Within rev-vdW-DF2, the surface reaction CH3CH2I_ads → CH2CH2I_ads + H_ads on Mo(110) with 5.3 × 10¹⁴ cm⁻² of preadsorbed Br (1.12 nm² cell) (remark: this method missed its lab check on clean surfaces' barriers; the layer rearranges into a higher form than its reference, and a lower one may exist; any barrier to entering the layer is left out; the saddle is mainly another motion than the bond's breaking; further bonds break past the saddle) is found to have an energy of the transition state relative to the gas-phase reactant of -0.57 eV.
the elementary step Ru(acac)3* → Ru(acac)2* + acac* on Ru(0001) with 5.7 CO nm⁻² preadsorbed (1.59 nm² cell, acac: acetylacetonate) was studied in optB88-vdW//rev-vdW-DF2 (remark: the same calculation in rev-vdW-DF2 missed its lab check on clean surfaces' barriers; the path may rise further; any barrier to entering the layer is left out; only an estimate, as no saddle converged), where its energy of the transition state relative to the gas-phase reactant equals -2.03 eV.
Within RPBE//rev-vdW-DF2, the reaction Rh(acac)(cod)* → Rh(cyclo[CCH2CH2CHCHCH2CH2CH])(acac)* + H* on Rh(211) precovered with 11.2 H per nm² (1.78 nm² cell, acac: acetylacetonate, cod: 1,5-cyclooctadiene) (remark: the top lies below the separated reactants or products) is found to have an energy of the transition state relative to the gas-phase reactant of 1.12 eV.
Within RPBE//rev-vdW-DF2, the reaction Ir(acac)(CO)2* → Ir(acac)(CO)* + CO* on Ir(111) precovered with 5.0 C2H5 per nm² (1.61 nm² cell, acac: acetylacetonate) is found to have an energy of the transition state relative to the gas-phase reactant of 1.99 eV and an energy of the transition state less that on the clean surface, both relative to the gas of 2.17 eV.